First-principles data

We ran rev-vdW-DF2//r²SCAN+rVV10 on the reaction Ru(tmm)(CO)3 → Ru(tmm)(CO)2* + CO (Ru(tmm)(CO)3 = tricarbonyl(trimethylenemethane)ruthenium) on dried a-SiO2 with strained, exposed Si sites and 1.4 free OH/nm² (simulation cell cross-section 1.45 nm²) (remark: r2SCAN+rVV10 missed its lab check on barriers; a lower path may exist; one patch of a glass that a learned potential made; the slab has a lower form) and found that its energy barrier with respect to the adsorbed state is 1.85 eV and its ΔETS (vs. separated reactants) is 1.29 eV.
When the reaction butanal → butanal* (bound by its C and its O) on hydroxylated monoclinic ZrO2(-111), with 4.5 bridging OH per nm² (1.33 nm² cell) is calculated with optB88-vdW//r²SCAN+rVV10 (remark: r2SCAN+rVV10 missed its lab check on barriers; includes a rearrangement of the surface), the energy barrier with respect to the adsorbed state is 0.11 eV.
When the etch step H2O2(g) → H2O (near the surface, with no covalent bond to it) + O (on the site's own Si and its neighbour Si), with the surface's Si-Si (the named bond) parted (the first reaction of H2O2 near the Si-Si chain bond of (*Si)(*SiH)SiF2; once the site has reacted with 1 HF) on Si(110) with a monolayer of H (one on each outermost Si atom) (supercell cross-section 1.25 nm²) is calculated with HSE06-D3(BJ)//r²SCAN+rVV10 with a CCSD(T) cluster correction (remark: r2SCAN+rVV10 missed its lab check on barriers; another bond may react more easily), the reaction barrier measured from the adsorbed initial state is 0.68 eV, the transition state energy ETS referenced to the free reactants is 0.39 eV and the ΔE‡_rev is 6.18 eV.
When the etch step (*Si)SiCl3 + H(g) → *Si• + SiHCl3(g) (H• breaking the last Si-Si back bond; once the site has reacted with 2 Cl2) on Si0.5Ge0.5(100)-(2×1), with one Cl on each dimer atom (1.22 nm² cell) is calculated with RPBE//r²SCAN+rVV10 (remark: r2SCAN+rVV10 missed its lab check on barriers; includes the strain of a crowded layer; one random arrangement of the alloy; semilocal DFT tends to lower or remove radicals' barriers; the saddle covers only part of the step), the reaction barrier with respect to the adsorbed reactant is 0.45 eV, the apparent activation barrier relative to the separated reactants is 0.52 eV and the overall activation barrier including product desorption (maximum energy increase from any state to a subsequent one) is 0.52 eV.
When the etch step *RuOCl2 + *Cl → RuOCl3(g) (the Ru is an adatom, and takes Cl from the terrace) on Ru(0001) with 6.0×10¹⁴ Cl/cm² on its terrace (1.01 nm^2 surface supercell) is calculated with RPBE//r²SCAN+rVV10 (remark: not checked against measurements; a structure isn't fully relaxed; its electronic state is in doubt), the forward activation energy is 0.16 eV and the activation energy of the reverse reaction, measured from the adsorbed products is 0.02 eV.
We ran ωB97M-V//r²SCAN+rVV10 on the reaction N-H* + PH2(tBu) → N-PH(tBu)* + H2 (PH2(tBu) = (tert-butyl)phosphine) on amorphous Si3N4 with 4.3 NH2 and 4.3 NH per nm² (1.16 nm² cell) (remark: r2SCAN+rVV10 missed its lab check on barriers; its edge-sharing tetrahedra may be unusually reactive; one patch of a glass that a learned potential made; the slab has a lower form) and found that its energy barrier with respect to the adsorbed state is 2.47 eV and its ΔETS (vs. separated reactants) is 1.89 eV.
We ran ωB97M-V//r²SCAN+rVV10 on the reaction O-H* + butanal → O-(butanal·H)* on a-HfO2 (6.7 OH/nm²) (simulation cell cross-section 1.19 nm²) (remark: r2SCAN+rVV10 missed its lab check on barriers; one patch of a glass that a learned potential made; other bonds change too) and found that its energy barrier with respect to the adsorbed state is 0.90 eV and its ΔETS (vs. separated reactants) is -0.38 eV.